formula	symmetry	theory	result	observed
K3ZrS3 (potassium zirconium sulfide)	No. 12	r2SCAN+rVV10	hole effective mass along a 0.90 m0; effective mass of holes along c* 1.4 m0	-
C16H12CuN4O4	C2/c	r2SCAN+rVV10	m_h* along c 1.3 m0	-
ZnScNpO6	P-31c	r²SCAN	m_h* (ab plane) 2.9 m0; m_h* along c 2.8 m0	-
CoFe5O24P6	No. 146	r2SCAN+U	m_h* (ab plane) 3.4 m0; m_h* along c 13 m0	-
CsMgAlF6 (cesium magnesium aluminum fluoride)	No. 74	r²SCAN	m*_h,b 5.5 m0; m_h* along c 29 m0; hole effective mass along a 36 m0	-
Li4BeBr6 (lithium beryllium bromide)	No. 9	r2SCAN+rVV10	m_h* (2° from a) 0.99 m0; m*_h,b 2.5 m0; hole mass 2° off the ab-plane normal 12 m0	-
CeOSe	No. 129	r²SCAN	m_h* (ab plane) 0.32 m0; m_h* along c 0.59 m0	-
CaWO4 (calcium tungsten oxide)	No. 14	r²SCAN	hole mass 5° off the c-axis 1.5 m0; m*_h,b 1.9 m0; m_h* (5° from a*) 5.9 m0	-
Rb2TlNi2F7	I4/mmm	r2SCAN+U	m_h* (ab plane) 1.3 m0	-
KTaS5	P21/c	r²SCAN	m*_h,b 1.0 m0; hole mass 3° off the c-axis 5.3 m0; m_h* (3° from a*) 44 m0	-
ordered Cs0.4Na0.6Cl	No. 71	r2SCAN+rVV10	m*_h,b 5.0 m0; hole effective mass along a 30 m0; m_h* along c 36 m0	-
C6H6S5	No. 14	r2SCAN+rVV10	hole effective mass along a 1.9 m0; m*_h,b 4.0 m0; m_h* along c 49 m0	-
C14H18N12NiO8	No. 2	r2SCAN+rVV10	hole mass along an axis tilted 17° from [1−1−1] 30 m0	-
HfInO6Sb	No. 163	r²SCAN	m_h* (ab plane) 12 m0; m_h* along c 2.1 m0	-
C6H11N9O10	No. 4	r2SCAN+rVV10	m*_h,b 5.6 m0; hole mass 6° off the c-axis 5.7 m0; m_h* (6° from a*) 21 m0	-
CaSnS2 (calcium tin sulfide)	No. 14	r²SCAN	m*_h,b 0.21 m0; hole mass 20° off the c-axis 0.23 m0; m_h* (20° from a*) 0.24 m0	-
KBeGaAs2 (potassium beryllium gallium arsenide)	No. 12	r²SCAN	m*_h,b 0.19 m0; m_h* (2° from a) 2.5 m0; hole mass 2° off the ab-plane normal 23 m0	-
Sr(OH)2·H2O	No. 26	r2SCAN+rVV10	m_h* along c 2.6 m0; hole effective mass along a 2.8 m0; m*_h,b 41 m0	-
C10H12CuN2O8S2	No. 14	r2SCAN+rVV10	m_h* along c 3.8 m0; m*_h,b 26 m0	-
C10H6I2	No. 9	r2SCAN+rVV10	hole mass 12° off the c-axis 4.8 m0; m_h* (12° from a*) 8.0 m0; m*_h,b 16 m0	-
Ga2Te3 (gallium telluride)	No. 14	r2SCAN+rVV10	m_h* (5° from a) 0.28 m0; m*_h,b 2.0 m0; hole mass 5° off the ab-plane normal 4.1 m0	Ga2Te3 (α, cubic, F-43m): hole mass 0.23 m_e
C10H16CdN2O4S4	No. 2	r2SCAN+rVV10	hole mass along an axis tilted 7° from [111] 1.5 m0; m_h* (18° from a) 4.2 m0	-
CaYbInS4	Pnma	r2SCAN+rVV10	m*_h,b 1.1 m0; m_h* along c 1.3 m0; hole effective mass along a 2.8 m0	-
Ca2AgWO6 (calcium silver tungsten oxide)	No. 1	r²SCAN	m_h* (5° from a) 5.8 m0; m_h* (4° from b) 13 m0; hole mass 3° off the ab-plane normal 39 m0	-